Computed values

At the DFT (r2SCAN) level, Tb3Te4Br (space group Pnma) shows a mean linear thermal expansion at 300 K in the full quasi-harmonic approximation by r2SCAN of 15.0 10⁻⁶/K, a share of the positive part of the expansion at 300 K that modes with a negative Grüneisen parameter cancel, by r2SCAN of 0.0 %, a lowest thermal expansion in any direction at 300 K by r2SCAN of 6.4 10⁻⁶/K, a highest thermal expansion in any direction at 300 K by r2SCAN of 21.7 10⁻⁶/K and a thermal expansion along the least expanding axis at 300 K by r2SCAN of 6.4 10⁻⁶/K. According to DFT (r2SCAN), orthorhombic BaNi2P4 has a mean linear thermal expansion at 300 K in the full quasi-harmonic approximation by r2SCAN of 10.2 10⁻⁶/K and a share of the positive part of the expansion at 300 K that modes with a negative Grüneisen parameter cancel, by r2SCAN of 0.0 %. According to r²SCAN, fully quasi-harmonic, AcB2C2 (space group P4/mbm) has a mean linear thermal expansion at 300 K in the full quasi-harmonic approximation by r2SCAN of 4.8 10⁻⁶/K. At the DFT (r2SCAN) level, DyWB4 (space group Pbam) shows a mean linear thermal expansion at 300 K in the full quasi-harmonic approximation by r2SCAN of 5.2 10⁻⁶/K and a share of the positive part of the expansion at 300 K that modes with a negative Grüneisen parameter cancel, by r2SCAN of 0.0 %. According to DFT (r2SCAN), Pr2Ni5B4 (space group C2/m) has a mean linear thermal expansion at 300 K in the full quasi-harmonic approximation by r2SCAN of 9.5 10⁻⁶/K and a share of the positive part of the expansion at 300 K that modes with a negative Grüneisen parameter cancel, by r2SCAN of 0.0 %. At the DFT (r2SCAN) level, Co2AlSi (space group Fm-3m) shows a mean linear thermal expansion at 300 K in the full quasi-harmonic approximation by r2SCAN of 9.9 10⁻⁶/K and a share of the positive part of the expansion at 300 K that modes with a negative Grüneisen parameter cancel, by r2SCAN of 0.0 %. At the r²SCAN, fully quasi-harmonic level, half-Heusler TaFeSb shows a mean linear thermal expansion at 300 K in the full quasi-harmonic approximation by r2SCAN of 6.5 10⁻⁶/K. According to r²SCAN, fully quasi-harmonic, NaLi2Br3 (space group P-3m1) has a mean linear thermal expansion at 300 K in the full quasi-harmonic approximation by r2SCAN of 90.8 10⁻⁶/K. According to DFT (r2SCAN), Hf3Zr3IrAl2 (space group P-62m) has a mean linear thermal expansion at 300 K in the full quasi-harmonic approximation by r2SCAN of 8.4 10⁻⁶/K and a share of the other modes' expansion at 300 K that stiffening modes cancel, by r2SCAN of 0.0 %. At the r²SCAN, fully quasi-harmonic level, RuSbAs (space group Pmn21) shows a mean linear thermal expansion at 300 K in the full quasi-harmonic approximation by r2SCAN of 7.2 10⁻⁶/K. According to DFT (r2SCAN), skutterudite LaRu4P12 has a mean linear thermal expansion at 300 K in the full quasi-harmonic approximation by r2SCAN of 6.9 10⁻⁶/K and a share of the other modes' expansion at 300 K that stiffening modes cancel, by r2SCAN of 0.0 %. According to r²SCAN, fully quasi-harmonic, zircon-type thorium germanate has a mean linear thermal expansion at 300 K in the full quasi-harmonic approximation by r2SCAN of 2.5 10⁻⁶/K. In the lab, ThGeO4 (I41/amd) shows a linear thermal expansion coefficient of 5 10⁻⁶/K (β, zircon, along c, 293 to 1293 K). According to DFT (r2SCAN), tetragonal cuprous sulfide has a mean linear thermal expansion at 300 K in the full quasi-harmonic approximation by r2SCAN of 22.1 10⁻⁶/K and a share of the other modes' expansion at 300 K that stiffening modes cancel, by r2SCAN of 0.0 %. According to DFT (r2SCAN), Li2TmZn4 (space group P63/mmc) has a mean linear thermal expansion at 300 K in the full quasi-harmonic approximation by r2SCAN of 19.1 10⁻⁶/K, a share of the positive part of the expansion at 300 K that modes with a negative Grüneisen parameter cancel, by r2SCAN of 12 % and a product of Young's modulus and the square of r2SCAN's mean linear expansion at 300 K of 19.3 J/(m³ K²). According to DFT (r2SCAN), CaErGa (space group Pnma) has a mean linear thermal expansion at 300 K in the full quasi-harmonic approximation by r2SCAN of 13.5 10⁻⁶/K, a share of the positive part of the expansion at 300 K that modes with a negative Grüneisen parameter cancel, by r2SCAN of 17 % and an adiabatic warming under pressure at 300 K by r2SCAN of 8.2 K/GPa. According to r²SCAN, fully quasi-harmonic, NaInS2 (space group R-3m) has a mean linear thermal expansion at 300 K in the full quasi-harmonic approximation by r2SCAN of 20.5 10⁻⁶/K.